Computed values

Task: estimate the B3LYP-D4/C-PCM result for the intermediate in the aqueous cleavage of the Sn-O bond of Sn(CH3)2(OH)-OSn(OH)2CH3 (a cluster model of a tin-oxo resist) by H3PO4 (3 further explicit waters, etchant at 1 mol/L, a path on which the metal first binds the new group; at this point: with the bond whole and a new group other than water on the metal).
Answer: Sn-O bond distance (bond to the leaving group) 2.265 Å

Task: estimate the B3LYP-D4/C-PCM result for the first transition state in SnO2 etching by aqueous HF with H3O⁺, modeled as Sn-O bond breaking in the SnF3-OSn(OH)3 cluster (3 further explicit waters, etchant at 1 mol/L, its parts already together, a path on which the metal first binds the new group; at this point: Sn-F forms and H transfer).
Answer: Sn-O bond distance (bond to the leaving group) 2.181 Å, absolute value of the imaginary frequency 72 cm-1, incipient Sn–F bond length 2.586 Å and angle between the incoming and leaving groups at the reaction center 68 °

Q: What does B3LYP-D4/C-PCM give for TS2 (aqueous Sn–O cleavage by HF2⁻, Sn(OH)3-OSn(OH)3 cluster model of SnO2) (4 further explicit waters, etchant at 1 mol/L, a path on which the metal first binds the new group; at this point: Sn-F forms and H transfer)?
A: The Sn-O bond distance (bond to the leaving group) is 2.097 Å, the absolute value of the imaginary frequency is 100 cm-1, the incipient Sn–F bond length is 2.895 Å and the angle between the incoming and leaving groups at the reaction center is 71 °.

Q: What does ωB97X-D3(BJ) give for the reaction of Sn(OH)2Cl2 with H2O to form Sn(OH)3Cl and HCl in the gas phase?
A: The r(Sn–O) for the bond formed in the first product is 1.94 Å, the Sn-O Mayer BO (bond formed, product 1) is 1.01, the Hirshfeld charge of Sn in the first product is 0.76 e, the length of the new hydrogen–chlorine bond in the second reaction product is 1.28 Å and the Mayer bond order between the newly bonded H and Cl atoms in the second product is 0.99.